| Compound | Symmetry | Case | Method | Remark | Result |
|---|---|---|---|---|---|
| transition state of the gas-phase ligand exchange Mo(CH2CHCH2)Cp(CO)2 + AlCl3 → MoCpCl(CO)2 + Al(CH2CHCH2)Cl2 | - | step 1 of 2 on the singlet surface | ωB97X-D3(BJ) | - | Mo-C distance (bond that the reaction breaks) 2.21 Å; Mo-C Mayer bond order (bond that the reaction breaks) 1.49; Al-Cl distance (bond that the reaction breaks) 2.18 Å; Al-Cl Mayer bond order (bond that the reaction breaks) 0.86; Mo-Cl distance (bond that the reaction forms) 3.22 Å; Mo-Cl Mayer bond order (bond that the reaction forms) 0.23 |
| TaP | I41md | free-standing 0.49 nm diameter [100] nanowire, 4 atoms per repeat, as Ta2P2 | RPBE on rescaled r2SCAN geometries | - | density of states at the Fermi level (broadened, with the Fermi level inside its gap) 0.143 states/(eV atom) |
| cleavage of bromine from surface-bound SiBrCl2, with SiCl2 and Br both staying adsorbed, on TaSi2(10-12) terminated by silicon | - | - | harmonic transition-state theory on optB88-vdW//rev-vdW-DF2 | the same calculation in rev-vdW-DF2 missed its lab check on barriers | log10 of the forward rate constant in s⁻¹ (200 °C) 10.9; log10 of the forward rate constant in s⁻¹ (300 °C) 11.2; log10 of the forward rate constant in s⁻¹ (400 °C) 11.5; log10 of the backward rate constant in s⁻¹ (300 °C, per site at unit coverages) 8.7 |
| Rh2LiGe | #225 | after r2SCAN structural relaxation | r2SCAN + spin-orbit coupling + Boltzmann transport with a constant mean free path | not checked against measurements | transverse orbital magnetoresistance Δρ/ρ (averaged over three axes, with field times mean free path at 100 T nm) 0.28 %; transverse orbital magnetoresistance Δρ/ρ (averaged over three axes, with field times mean free path at 1000 T nm) 14 %; longitudinal orbital magnetoresistance Δρ/ρ (averaged over three axes, with field times mean free path at 100 T nm) 0.065 %; longitudinal orbital magnetoresistance Δρ/ρ (averaged over three axes, with field times mean free path at 1000 T nm) 2.1 % |
| amorphous HfO2 with 6.7 F per nm² | - | reaction Hf* + 4 F* + 2 Ga(NMe2)3(g) → Hf vacancy + HfF2(NMe2)2(g) + 2 GaF(NMe2)2(g) at a top Hf atom (originally bonded to 5 F and 1 O), 1.19 nm² cell | HSE06-D3(BJ)//r2SCAN+rVV10 | r2SCAN+rVV10 missed its lab check on which materials etch; one patch of a glass that a learned potential made; the surface is metastable, as it has a lower form | overall reaction energy per atom removed 4.75 eV |
| S-containing symmetric tilt CSL boundary Σ13 (510)[001] in fcc-Cu | - | on Cu sites, solute coverage 1.02 atoms/nm² | r2SCAN + Landauer transport | this method missed its lab check on pure metals' clean boundaries; may not be converged | specific resistance added to the clean boundary's 0.122 fΩ m²; specific resistance 0.235 fΩ m²; mean electron reflection probability 20.9 %; Landauer conductance per area 0.8925 ×10¹⁵ S/m² |
| aqueous conversion of [Ti(PO4)(OH)3(H2O)]²⁻ (distorted octahedral, singlet, ligand bound by 2 phosphoryl O) to [TiO(HPO4)(OH)2]²⁻ (square pyramidal, singlet, ligand bound by 2 phosphoryl O, protonated at phosphoryl O) | - | balanced by liquid water; ligand, in any protonation state: phosphate | PBE0-D3(BJ)/SMD//B3LYP-D4 with no outer waters | not checked against measurements | standard Gibbs energy change at 25 °C -2.2 kJ/mol |
| hydroxylated rutile-SnO2(110) carrying 4.7 terminal OH nm⁻² and 4.7 bridging OH nm⁻² | - | reaction O-H* + SnI4 → O-SnI3* + HI (first ligand exchange), in-plane supercell area 1.29 nm² | HSE06-D3(BJ)//r2SCAN+rVV10 | r2SCAN+rVV10 missed its lab check on barriers; a higher saddle may lie on the way; no saddle was found; other bonds change too; sensitive to the slab's thickness | activation barrier (from the adsorbed state) 1.12 eV |
| zinc-blende carborundum | - | Al_i | HSE06 + a hydrogenic model with r2SCAN's band mass | a lower state may be missing; a less sure level; may be too deep; this method missed its lab check | transition level above valence band (+1/0) 2.19 eV; transition level below conduction band (+1/0) 0.04 eV |
| gas-phase ion-pair formation e⁻ + TiF4(OMe2) → TiF3(OMe2)⁺ + F⁻ + e⁻ | - | - | B2GP-PLYP-D3(BJ)//ωB97X-D3(BJ) | not checked against measurements | thermochemical threshold energy at 0 K 8.97 eV |
| Cu6BaAs2 | #123 | after r2SCAN structural relaxation | PBEsol + Boltzmann transport with a constant mean free path | not checked against measurements | transverse orbital magnetoresistance Δρ/ρ (averaged over three axes, with field times mean free path at 100 T nm) 1.5 %; transverse orbital magnetoresistance Δρ/ρ (averaged over three axes, with field times mean free path at 1000 T nm) 36 %; longitudinal orbital magnetoresistance Δρ/ρ (averaged over three axes, with field times mean free path at 100 T nm) 0.61 %; longitudinal orbital magnetoresistance Δρ/ρ (averaged over three axes, with field times mean free path at 1000 T nm) 9.4 % |
| free pair of neutral tellurium and iodine atoms | - | lowest-lying state found, measured from the free-atom dissociation limit | scalar-relativistic Hartree-Fock | not checked against measurements | interaction energy (0.8 Å apart) 807.4 eV; interaction energy (0.9 Å apart) 516.8 eV; interaction energy (1 Å apart) 333.1 eV; interaction energy (1.1 Å apart) 219.3 eV; interaction energy (1.2 Å apart) 148.2 eV; interaction energy (1.3 Å apart) 102.2 eV |
| dissociation of Al(CH3CH(CH2)CH3)F* into AlF* and CH3CH(CH2)CH3* on Al/Co-terminated CoAl(110) | - | - | r2SCAN+rVV10//rev-vdW-DF2 | this method puts whole depositions too far uphill; the slab's lower magnetic state isn't used | reaction energy (each species adsorbed separately) -0.49 eV |
| vacuum-separated ZrO2 (110) slab containing 7 cation planes and constructed from the cubic structure (space group Fm-3m) | - | bare slab, symmetry preserved | one-shot HSE06 on r2SCAN+rVV10 orbitals and geometries | not checked against measurements; keeps its phase only while its symmetry is held | surface energy (mean of both faces) 1.46 J/m²; energy relative to the bulk monoclinic (P21/c) phase 647.9 meV per cation |
| Si(100)-(2×1), with one H on each dimer atom | - | etch step (*O)(*Si)(*SiH)SiF + HF(g) → (*Si)(*SiH)SiF2···*OH (HF adding across the Si-O back bond; O inserted in one of its back bonds), 1.18 nm² cell | transition-state theory on RPBE//r2SCAN+rVV10 | r2SCAN+rVV10 missed its lab check on barriers | log10 of the rate of crossing the barrier in s⁻¹ (from the gas at 1 Torr, per free site, 25 °C) -15.0; log10 of the rate of crossing the barrier in s⁻¹ (from the gas at 1 Torr, per free site, 250 °C) -7.4; log10 of the rate of crossing the barrier in s⁻¹ (from the gas at 1 Torr, per free site, 600 °C) -3.3 |
| crystalline silicon (Fd-3m) with 2.3×10²⁰ cm⁻³ of bismuth impurities occupying 0.463% of the lattice sites | - | neutral dopants on a regular lattice, r2SCAN cell of the dopant-free crystal, SOC off | LAK on r2SCAN geometries | not checked against measurements | Fermi level above the conduction band edge 0.119 eV |
| OH-terminated amorphous Al2O3 (7.2 OH nm⁻²) | - | reaction O-H* + MoCl5 → O-MoCl4* + HCl at a full inhibitor layer of ethanol (bound by EtOH + OH* → C2H5O* + H2O; 5.4 per nm²), in-plane cell area 1.11 nm² | HSE06-D3(BJ)//r2SCAN+rVV10 | not checked against measurements; one patch of a glass that a learned potential made; the slab has a lower form | reaction energy (from the separated reactants to the separated products) -0.20 eV |
| Rh7B3 | #186 | after r2SCAN structural relaxation | r2SCAN + Boltzmann transport with a constant mean free path | this method missed its lab check; the bands' parts of the mean Hall coefficient nearly cancel, so unequal scattering could change even its sign | apparent carrier density from the size of the mean Hall coefficient at 295 K 6.87 ×10²² cm⁻³; Hall mobility at 295 K per nm of mean free path 0.632 cm²/(V s) |
| Ta(HN(CH3)2)N adsorbed on N-terminated ε-TaN(10-11) | - | - | r2SCAN+rVV10//rev-vdW-DF2 | the same calculation in rev-vdW-DF2 missed its lab check | formation energy (against Ta(s), CH4(g), NH3(g) and H2(g)) -0.17 eV |
| the aqueous cleavage of the Si-O bond of Si(OH)3-OSiH3 (a cluster model of SiO2) by water | - | 2 further explicit waters, in pure water, associative path | PBE0-D3(BJ)/SMD//B3LYP-D4 | this method missed its lab check | Gibbs energy of the reactant complex relative to the separated reactants (25 °C) 7.7 kJ/mol; Gibbs energy of the first transition state relative to the separated reactants (Si-O forms, 25 °C) 56.2 kJ/mol; Gibbs energy of the intermediate relative to the separated reactants (adduct, 25 °C) 54.0 kJ/mol; Gibbs energy of the second transition state relative to the separated reactants (Si-O breaks and 3 H transfers, 25 °C) 88.5 kJ/mol; Gibbs energy of the product complex relative to the separated reactants (25 °C) 24.4 kJ/mol |
| the gas-phase dissociation SbH2(SMe) → SbH(SMe) + H | - | - | B2GP-PLYP-D3(BJ)//ωB97X-D3(BJ) | not checked against measurements | bond dissociation energy at 0 K 2.56 eV |
| methylated amorphous SiO2 as a model for SiOCH, with 2.8 Si–CH3 nm⁻² and 1.4 OH nm⁻² | - | reaction O-H* + PH2(tBu) → O-PH(tBu)* + H2 (PH2(tBu) = (tert-butyl)phosphine), in-plane cell area 1.45 nm² | r2SCAN+rVV10 | this method missed its lab check on barriers; one patch of a glass that a learned potential made; the slab may have a lower form | activation barrier (from the adsorbed state) 2.88 eV; transition-state energy (relative to the separated reactants) 2.21 eV |
| AlF3(ads) → AlF2(ads) + F(ads) on the Mo(111) surface | - | - | rev-vdW-DF2 | this method puts whole depositions too far uphill | reaction energy (each species adsorbed separately) 0.57 eV |
| Si(SiH3)Cl2⁻(g) → Si(SiH3)Cl⁻(g) + Cl(g) | - | - | ωB97M-V//ωB97X-D3(BJ) | not checked against measurements | dissociation energy at 0 K 4.46 eV |